Crystal & Space group & Theory & Calculated band gap [eV] \\
\hline
AuGaO2 & R-3m & HSE06 & 1.05 \\
trigonal Sr$_2$H$_3$Br & P-3m1 & DD-RSH-CAM & 3.93 \\